DFT (r2SCAN) gives the (100) surface of CaPdAlSi2 [I-4m2] (6.1 Å film) a mean nearest-neighbour distance of 2.549 Å, a z_max − z_min of the slab's atomic positions of 4.424 Å and a minimum nearest-neighbour distance of 2.345 Å. DFT (r2SCAN) gives the (110) surface of Ba3MgAg2 [P4/mmm] (5.7 Å film) a mean nearest-neighbour distance of 3.298 Å, a z_max − z_min of the slab's atomic positions of 3.353 Å and a minimum nearest-neighbour distance of 3.264 Å. HSE06+D3 gives a 2D form of Hf3ZrS2Se6 [Pm] (1 layer) a mean nearest-neighbour distance of 2.610 Å, a separation of the outermost nuclei along the surface normal of 3.232 Å, a cell parameter a of 3.723 Å and a b lattice parameter of 12.88 Å. DFT-PBEsol predicts that the (001) surface of RuBiO4 [P21/c] (3.7 Å film) has a mean nearest-neighbour distance of 1.915 Å, a z_max − z_min of the slab's atomic positions of 3.175 Å and a minimum nearest-neighbour distance of 1.790 Å. DFT (r2SCAN) predicts that the (110) surface of LaYAg2 intermetallic [Fm-3m] (13.0 Å film) has a mean nearest-neighbour distance of 3.109 Å, a z_max − z_min of the slab's atomic positions of 10.92 Å and a minimum nearest-neighbour distance of 3.058 Å. DFT (r2SCAN) gives the (010) surface of Ca2PtAu intermetallic [Amm2] (3.9 Å film) a mean nearest-neighbour distance of 2.786 Å, a z_max − z_min of the slab's atomic positions of 2.771 Å and a minimum nearest-neighbour distance of 2.765 Å. DFT (r2SCAN) predicts that the (110) surface of MgScAu2 intermetallic [Fm-3m] (11.7 Å film) has a mean nearest-neighbour distance of 2.829 Å, a z_max − z_min of the slab's atomic positions of 9.460 Å and a minimum nearest-neighbour distance of 2.793 Å. hybrid DFT (HSE06) gives the (010) surface of CsThS2F [P21/m] (8.4 Å film) a mean nearest-neighbour distance of 2.503 Å, a z_max − z_min of the slab's atomic positions of 9.051 Å and a minimum nearest-neighbour distance of 2.150 Å. HSE06+D3 gives a 2D form of Hf3Ti2Se10 (hafnium titanium selenide) [C2/m] (1 layer) a mean nearest-neighbour distance of 2.593 Å, a separation of the outermost nuclei along the surface normal of 3.173 Å, a cell parameter a of 3.674 Å and a b lattice parameter of 31.68 Å. DFT (r2SCAN) predicts that the (100) surface of RuPtNi2 [I-4m2] (7.3 Å film) has a mean nearest-neighbour distance of 2.507 Å, a z_max − z_min of the slab's atomic positions of 5.379 Å and a minimum nearest-neighbour distance of 2.459 Å. DFT (r2SCAN) predicts that the (11-20) surface of hafnium indium carbide [R3m] (9.8 Å film) has a mean nearest-neighbour distance of 2.400 Å, a z_max − z_min of the slab's atomic positions of 8.182 Å and a minimum nearest-neighbour distance of 2.105 Å. DFT-PBEsol predicts that a (10-10) film of Nb2CoAl3 (about 13 Å thick (on the ordered crystal's own axes), with Ru for the outermost Al) has a mean nearest-neighbour distance of 2.529 Å, a separation of the outermost nuclei along the surface normal of 11.77 Å and a substituent–host nearest-neighbor distance in the film of 2.375 Å. HSE06+D3 gives a 2D form of Sn2GeS2Se4 [C2/m] (1 layer) a mean nearest-neighbour distance of 2.565 Å, a separation of the outermost nuclei along the surface normal of 3.078 Å, a cell parameter a of 3.682 Å and a b lattice parameter of 19.15 Å. DFT (r2SCAN) gives the (101) surface of Y5Au4Al intermetallic [P4/mmm] (13.9 Å film) a mean nearest-neighbour distance of 2.998 Å, a z_max − z_min of the slab's atomic positions of 13.06 Å and a minimum nearest-neighbour distance of 2.881 Å. DFT-PBEsol predicts that a (11-20) film of Pt7Ni2 (about 7 Å thick ({211} on the underlying cubic axes), with Au for the outermost Pt) has a mean nearest-neighbour distance of 2.602 Å, a separation of the outermost nuclei along the surface normal of 6.368 Å and a substituent–host nearest-neighbor distance in the film of 2.680 Å. hybrid DFT (HSE06) predicts that the (010) surface of ZnO [Pbca] (9.6 Å film) has a mean nearest-neighbour distance of 1.913 Å, a z_max − z_min of the slab's atomic positions of 7.897 Å and a minimum nearest-neighbour distance of 1.857 Å.